Task: estimate the DFT-r2SCAN result for a film of AgTi on a-ZrO2 (remark: a learned potential made the glass).
Answer: work function Φ of the detached electrode 3.676 eV and unrelaxed Wad 2.618 J/m2